the reaction Ru(cymene)(chd)* → Ru(cymene)* + chd* on Ru(10-15) precovered with 5.9 CO per nm², 1.69 nm² cell, chd: 1,3-cyclohexadiene, cymene: p-cymene by optB88-vdW//rev-vdW-DF2 (remark: the same calculation in rev-vdW-DF2 missed its lab check on clean surfaces' barriers) => ETS(covered) − ETS(clean), both relative to the gas phase 1.45 eV